First-principles data

crystal  case  theory  result
an isolated pair of neutral Ti and Zn atoms  lowest electronic state found  scalar-relativistic r²SCAN  excitation energy from the lowest to the next electron configuration found at 0.2 Å 0.31 eV; excitation energy from the lowest to the next electron configuration found at 0.35 Å 0.01 eV; excitation energy from the lowest to the next electron configuration found at 0.4 Å 0.91 eV; excitation energy from the lowest to the next electron configuration found at 0.45 Å 0.47 eV; excitation energy from the lowest to the next electron configuration found at 0.5 Å 0.01 eV; excitation energy from the lowest to the next electron configuration found at 1.2 Å 0.50 eV
free pair of neutral potassium and arsenic atoms  in the lowest electronic state located  scalar-relativistic r²SCAN  excitation energy from the lowest to the next electron configuration found at 0.7 Å 0.94 eV; excitation energy from the lowest to the next electron configuration found at 0.8 Å 0.10 eV; excitation energy from the lowest to the next electron configuration found at 2 Å 0.42 eV; excitation energy from the lowest to the next electron configuration found at 2.2 Å 0.45 eV; excitation energy from the lowest to the next electron configuration found at 2.4 Å 0.40 eV; excitation energy from the lowest to the next electron configuration found at 2.6 Å 0.06 eV
free pair of neutral argon and mercury atoms  in the lowest electronic state located  scalar-relativistic r²SCAN  excitation energy from the lowest to the next electron configuration found at 0.3 Å 0.89 eV; excitation energy from the lowest to the next electron configuration found at 0.35 Å 0.22 eV; excitation energy from the lowest to the next electron configuration found at 0.4 Å 0.49 eV; excitation energy from the lowest to the next electron configuration found at 0.5 Å 0.02 eV; excitation energy from the lowest to the next electron configuration found at 0.6 Å 0.10 eV
free pair of neutral rubidium and lutetium atoms  in the lowest electronic state located  scalar-relativistic r²SCAN  excitation energy from the lowest to the next electron configuration found at 0.4 Å 0.32 eV; excitation energy from the lowest to the next electron configuration found at 0.45 Å 0.47 eV; excitation energy from the lowest to the next electron configuration found at 0.5 Å 0.08 eV; excitation energy from the lowest to the next electron configuration found at 0.6 Å 0.58 eV; excitation energy from the lowest to the next electron configuration found at 0.7 Å 0.50 eV; excitation energy from the lowest to the next electron configuration found at 0.8 Å 0.85 eV